Computed values

[DFT (r2SCAN)] YCo2B2 (space group Fddd): formation energy per atom = -0.5 eV/atom